Sr2Pd6Sb (C2/m) by r2SCAN -> V_zz(Sr) 1.52 ×10²¹ V/m², strontium electric field gradient (EFG) asymmetry parameter 0.01, Sr quadrupolar coupling constant C_Q (absolute value) 11.2 MHz, frequency of the uppermost Sr NQR line 1.87 MHz, V_zz(Sb) -8.02 ×10²¹ V/m², antimony electric field gradient (EFG) asymmetry parameter 0.70
Ti4MoCo5 (P4/mmm) by r2SCAN -> V_zz(Mo) 0.20 ×10²¹ V/m², molybdenum electric field gradient (EFG) asymmetry parameter 0.00, Mo quadrupolar coupling constant C_Q (absolute value) 0.108 MHz, frequency of the uppermost Mo NQR line 0.032 MHz